Calculated properties

Calculations on the reaction Mo(C6H6)2 → C12H11Mo* + H* (by C-H scission) at a full inhibitor layer of acetylacetone (enol) (bound by Hacac → C5H7O2* + ½ H2; 2.7 per nm²) on clean (110) facet of W (1.48 nm² cell, gas at 10 Pa) with transition-state theory on optB88-vdW//r2SCAN+rVV10 (remark: not checked against measurements; from a constrained structure, not a true saddle; the top may be a constrained point on the way into the layer; with estimated vibrations) yield a log10 of the rate constant of the reaction from the adsorbed state in s⁻¹ (250 °C) of -19.7. With optB88-vdW//rev-vdW-DF2, we obtain for the reaction star-C4* → CCC* + C* on Ni/Si-terminated NiSi(111) (star-C4: three bare carbon atoms around a fourth) (remark: not checked against measurements; the surface itself rearranges) a reaction energy (each species adsorbed separately) of -0.86 eV. With r²SCAN, we obtain for an ordered substitutional alloy with Sc occupying 1/8 of the Al sites in AlN (space group P63mc, No. 186) (wurtzite structure, neutral Al7ScN8 cell of symmetry P3m1, in tension along [0001], other stresses relaxed) a strain energy (at 1% tensile strain) of 0.9 meV/atom, a strain energy (at 2.5% tensile strain) of 5.8 meV/atom, a strain energy (at 5% tensile strain) of 23.9 meV/atom, a strain energy (at 7.5% tensile strain) of 54.2 meV/atom, a strain energy (at 10% tensile strain) of 95.9 meV/atom and a strain energy (at 12.5% tensile strain) of 147.3 meV/atom. With transition-state theory on r2SCAN+rVV10, we obtain for the reaction [C11H19O2]* + Mo(CO)6 → [C11H19O2]Mo(CO)5* + CO at a full inhibitor layer of 2,2,6,6-tetramethyl-3,5-heptanedione (enol) (bound by Hthd + OH* → C11H19O2* + H2O; 1.8 per nm²), less one molecule per cell, on non-crystalline Al2O3 with 7.2 surface OH groups per square nanometer (1.11 nm² cell, gas at 10 Pa) (remark: not checked against measurements; one patch of a glass that a learned potential made; the slab has a lower form; with estimated vibrations) a log10 of the prefactor of the reaction from the adsorbed state in s⁻¹ (250 °C) of 11.8 and a log10 of the rate constant of the reaction from the adsorbed state in s⁻¹ (250 °C) of -6.5.